DFT results

With HSE, we obtain for ZrPt5Zn4 (space group P4/mmm) a density of states within about 0.2 eV of the Fermi level of 0.290 states/eV per atom.